Simulation summary

DFT-r2SCAN predicts that rhombohedral CoPtF6 (cobalt platinum fluoride) [R-3] has a total magnetic moment per atom of 0.38 μB per atom.

DFT (LDA) gives orthorhombic VWP2 (vanadium tungsten phosphide) [Pmc2_1] a formation energy from the elements of -0.73 eV/atom.

DFT (LDA) gives Y3ScS4 [Pm-3m] (remark: doubtful: it includes the strain energy of another functional's geometry) a ΔH_mix relative to ScS (Fm-3m) and YS (Fm-3m) of 30.82 meV per atom.

DFT-r2SCAN gives monoclinic RbSnInBr4Cl2 [C2] (under biaxial strain of -1.6% in the (001) plane) a cell parameter a of 7.013 Å, a lattice constant b of 12.69 Å, a lattice constant c of 7.505 Å, a ρ of 3.534 g cm⁻³, a ⟨dNN⟩ of 2.721 Å and a min. Rb–1NN distance of 3.262 Å.